Computed values

c-elemental silicon, complex of a Fe interstitial and substitutional Al, charge +1, spin 2, about Cs symmetry, nucleus: Si with 4 Si at 2.36 to 2.41 Å and 1 Fe at 2.73 Å, 2.73 Å from the atom with the most spin / r2SCAN on HSE06 geometries / net spin on the atom (in its Voronoi cell) 0.034 electrons